Calculated properties

- ordered In0.5Al0.5P (space group P-4m2, #115), Sb-on-Al substitution: DFT-r2SCAN nearest-neighbour distance dNN of Sb (neighbour: P), charge -1 2.59 Å, Sb displacement from the ideal lattice site, charge state -1 0.66 Å